Simulation summary

| Formula | System | Theory | Remark | Result |
|---|---|---|---|---|
| gas-phase reaction HfI4 + SiF(OH)(OSiH3)2 → Hf(OSiF(OSiH3)2)I3 + HI | second reactant: a molecular model of a silanol beside a fluoride; surface modeled: silica | PBE0-D3(BJ)//ωB97X-D3(BJ) | not checked against measurements | reaction enthalpy ΔHr (298 K) -26.7 kJ/mol |
| gas-phase reaction cyclo[CH2CH2CH2CH2CH2CH2CHCH] → cyclo[CH2CH2CH2CH2CHCHCHCH] + H2 | - | rev-vdW-DF2//PBE0-D3(BJ) | not checked against measurements | heat of reaction, ΔH, at 298 K 75.6 kJ/mol |
| gas-phase reaction Co(EtCp)2 → Co(cyclo[C(CH2)CHCHCHCH])(EtCp) + CH3 | - | r2SCAN+rVV10//PBE0-D3(BJ) | not checked against measurements; a ground state's spin is unsure | heat of reaction, ΔH, at 298 K 220.3 kJ/mol |
| gas-phase reaction cyclo[CH(CH3)CH2CH2CH2CH2] → cyclo[CH(CH3)CH2CH2CHCH] + H2 | - | optB88-vdW//PBE0-D3(BJ) | not checked against measurements | heat of reaction, ΔH, at 298 K 100.0 kJ/mol |
| gas-phase reaction AlH2(OtBu) → AlH + tBuOH | - | PBE0-D3(BJ) | not checked against measurements | ΔrH(298 K) 249.1 kJ/mol; reaction entropy at a temperature of 298 K and a pressure of 1 bar 137 J/(mol K) |
| gas-phase reaction SiBr3CH3 → SiBr2CH2 + HBr | - | optB88-vdW//PBE0-D3(BJ) | - | heat of reaction, ΔH, at 298 K 310.8 kJ/mol |
| gas-phase reaction Sc(N(CH3)2)3 → ScH(N(CH3)2)2 + CH3NCH2 | - | ωB97M(2)//PBE0-D3(BJ) | not checked against measurements | heat of reaction, ΔH, at 298 K 194.3 kJ/mol |
| gas-phase reaction RuO4 + HOSiH2OSiH2OH → RuO3(OSiH2OSiH2OH)(OH) | second reactant: a molecular model of a pair of neighbouring silanols; surface modeled: silica | PW6B95-D3(BJ)//ωB97X-D3(BJ) (ωB97X-V for some structures) | not checked against measurements; the new group bends back onto the metal, which a surface may not allow; a species has a lower, rearranged form | reaction enthalpy ΔHr (298 K) 80.3 kJ/mol |